harmonic transition-state theory on rev-vdW-DF2 run on the reaction HI* + O* → OH* + I* on Mo(111) (remark: this method missed its lab check on barriers) finished: log10 of the forward rate constant in s⁻¹ at 200 °C, per site at unit coverages = 9.3, log10 of the forward rate constant in s⁻¹ at 300 °C, per site at unit coverages = 10.0, log10 of the forward rate constant in s⁻¹ at 400 °C, per site at unit coverages = 10.4, log10 k_b (s⁻¹ per site, unit coverages) at 300 °C = -4.8
harmonic transition-state theory on rev-vdW-DF2 run on SiH3OC(CH3)(CHC(CH3)(O))* → acac* + SiH3* on Ir(111), acac: acetylacetonate (remark: this method missed its lab check on barriers; a lower, chelated state may have been missed; the path may rise further; the barrier may be far too high, as the path may not begin at the reactant's lowest pose; it probably has a faster way to split; only an estimate, as no saddle converged; further bonds break past the saddle) finished: log10 k_fwd (s⁻¹) at 200 °C = 6.5, log10 k_fwd (s⁻¹) at 300 °C = 7.7, log10 k_fwd (s⁻¹) at 400 °C = 8.6